First-principles data

According to TASK, interstitial oxygen near the interface between SiO2 and Si(110) (1.7 Å from interface 1 into the Si, q = 0: bonded to 2 Si, q = -2: bonded to 2 Si) (remark: one site in one model; a metastable level in HSE06; its rebonding leaves an atom further out short of a bond; its depth differs with its charge; the same calculation in HSE06 missed its lab check) has a thermodynamic transition level ε(-1/-2) relative to the Si valence band maximum of 0.81 eV.